Calculated properties

RPBE ΔSCF on r2SCAN+rVV10 geometries run on clean Cu(100), surface Cu atom (bonded to 8 Cu, and to Mg of the adsorbate; level with the adsorbate-free surface's top heavy atom; one of 4 alike) beside reacted MgCp2 (split into C5H5Mg (on Cu) and C5H5 (on Cu)), coverage 0.99 × 10¹⁴ cm⁻² (remark: its lab check passed, but had no case like this; other products may be lower) finished: Cu 2p3/2 binding energy (referenced to the Fermi level, calibrated to one measured line) = 932.67 eV, Cu 2p3/2 binding energy shift relative to the substrate peak = -0.14 eV